formula; symmetry; case; functional; ²⁷Al C_Q [MHz]; spin density integrated over the atom's Voronoi cell [electrons]
wurtzite AlN; P63mc; B on Al's site next to Y on Al's site, charge +1, spin 1/2, about Cs symmetry, nucleus: Al with 4 N at 1.87 to 1.89 Å, 4.61 Å from the atom with the most spin, mean of 2 alike; r2SCAN on HSE06 geometries; -1.46; 0.004